* reaction Ir(hfac)(CO)2* → Ir(CF3C(O)CC(CF3)O)(CO)2* + H* on Ir(211), hfac: hexafluoroacetylacetonate: harmonic transition-state theory on optB88-vdW//rev-vdW-DF2 (remark: the same calculation in rev-vdW-DF2 missed its lab check on barriers) log10(k_f/s⁻¹) at 200 °C -2.6, log10(k_f/s⁻¹) at 300 °C 0.2, log10(k_f/s⁻¹) at 400 °C 2.2, common logarithm of the rate constant of the back reaction in s⁻¹ per site, at 300 °C and unit coverages -0.9, log10 γ at 300 °C, γ = reaction probability per gas-surface collision 0.0
* uncovered (110) face of molybdenum, C atom (bonded to 3 F and C; C-F 1.33 to 1.38 Å, C-C 1.50 Å) of intact adsorbed hexafluoroacetylacetone (enol), coverage 0.89 × 10¹⁴ cm⁻²: r2SCAN ΔSCF on r2SCAN+rVV10 geometries (remark: its lab check passed, but had no case like this) C 1s core-level binding energy (CLBE, Fermi-level reference, aligned to one measured peak) 291.95 eV
* gas-phase reaction Fe(CO)4(CNMe) → Fe(CO)3(CNMe) + CO, CNMe: methyl isocyanide: a collision-limit estimate on CCSD(T)//PBE0-D3(BJ) (remark: not checked against measurements; a ground state's spin is unsure; a large T1 diagnostic) log10(k∞,max/s⁻¹) at 200 °C 0.5, log10(k∞,max/s⁻¹) at 300 °C 3.9, log10(k∞,max/s⁻¹) at 400 °C 6.3
* O interstitial in amorphous InGaZnO4 (cooling rate 3 K/ps), at a site where it rests at charge 0 as a peroxide ion, with O bonded to Ga at 1.89 Å, In at 2.19 Å, and O bonded to Zn at 1.96 Å, In at 2.25 Å, Ga at 2.33 Å, Fermi level at the conduction band minimum, against ½O2: HISS (remark: a learned potential made the glass; not checked against measurements, and a related check on crystals missed; one site in one model) defect formation energy E^f[X^q] for q = 0 0.91 eV, defect formation energy E^f[X^q] for q = -2 -2.34 eV
* amorphous SiO2 with 4.1 OH per nm², MoO2Cl2 adsorbed on a full inhibitor layer of 1,2,4-triazole (bound by triazole + OH* → C2H2N3* + H2O; 3.4 per nm²), 1.45 nm² cell: transition-state theory on optB88-vdW//r2SCAN+rVV10 (remark: not checked against measurements; one patch of a glass that a learned potential made; the slab has a lower form; with estimated vibrations) Arrhenius activation energy of molecular desorption at 400 °C 0.96 eV, log10 of the rate coefficient for molecular desorption in s⁻¹ at 250 °C 8.1, log10 of the rate coefficient for molecular desorption in s⁻¹ at 400 °C 10.1, log10 of the rate coefficient for molecular desorption in s⁻¹ at 550 °C 11.4
* amorphous HfO2 surface with an OH density of 6.7 nm⁻², reaction O-[C3H9Si]* + MoO2Cl2 → O-MoOCl2(O[C3H9Si])* at a full inhibitor layer of (dimethylamino)trimethylsilane (bound by SiMe3(NMe2) + H* → SiC3H9* + C2H7N; 2.5 per nm²), 1.19 nm² supercell: r2SCAN+rVV10 (remark: not checked against measurements; an unconfirmed saddle; one patch of a glass that a learned potential made) transition-state energy referenced to the reactants at infinite separation 0.26 eV, surface reaction barrier starting from the adsorbed state 1.46 eV
* H-terminated Si(001)-(2×1) except at the reaction site, reaction SiHCl3(g) → SiHCl2* + Cl* (dissociative adsorption) at neighbouring atoms of two dimers in one row (bare Si and bare Si), 2.36 nm² surface cell: r2SCAN+rVV10 zero-point vibrational energy (ZPVE) correction to the barrier height, measured from the adsorbed state -0.02 eV, zero-point vibrational contribution to the energy of the activated complex, relative to the separated reactants -0.02 eV, ZPE contribution to the adsorption energy of the precursor state before reaction 0.01 eV, zero-point energy correction to the reaction energy from the separated reactants to the product 0.03 eV
* beta-Si3N4, interstitial Ti, M_tot = 1 μ_B at q = -1, M_tot = 0 μ_B at q = -2: HISS (remark: one charge is never the lowest (negative U); a lower electronic state was found; such barriers missed their lab check, and real ones can be far lower) classical electron-capture energy barrier from the crossing of the configuration-coordinate curves, initial charge -1 0.00 eV, Marcus barrier for electron capture in charge state -1 0.00 eV
* the gas-phase dissociative ionization e⁻ + RhCp(CO)(CNMe) → Rh(CO)(CNMe)⁺ + Cp + 2 e⁻, CNMe: methyl isocyanide: r2SCAN-D4//ωB97X-D3(BJ) (remark: not checked against measurements; a ground state's spin is unsure) 0 K thermochemical threshold energy 10.51 eV
* m-ZrO2, interstitial N, charge +2, spin 1/2, about C1 symmetry, nucleus: O with 1 N at 1.36 Å and 3 Zr at 2.26 to 2.44 Å, 1.36 Å from the atom with the most spin: PBEsol on HSE06 geometries ¹⁷O isotropic hyperfine coupling constant -6.49 MHz, anisotropic ¹⁷O hyperfine coupling constant b (A∥ = a + 2b) -22.7 MHz, eQV_zz/h at the ¹⁷O nucleus -11.0 MHz, Voronoi spin population of the atom 0.128 electrons
* fluorine-passivated α-Al2O3(0001) with 15.3 fluorine atoms per nm², reaction Al* + 3 F* + CO(g) → Al vacancy + AlF3(CO)(g) at a top Al atom (originally bonded to 3 O and 3 F), 1.37 nm² surface cell: r2SCAN+rVV10 (remark: not checked against measurements) overall reaction energy per removed atom 4.11 eV
* Cu(NO3)(H2O)5+ + NO3- = Cu(NO3)2(H2O)4 + H2O (aqueous), ligand, in any protonation state: nitrate: PBE0-D3(BJ)/SMD//B3LYP-D4 with 12 explicit outer waters (remark: the same calculation in ωB97M-V/SMD missed its lab check; the method's mean absolute error on like measurements is 2.2 log units) base-10 logarithm of the binding constant K at 25 °C 1.5